Calculated properties

We ran DFT (r2SCAN) on cubic Mn3ZnC (Pm-3m) and found that its K0 is 121 GPa.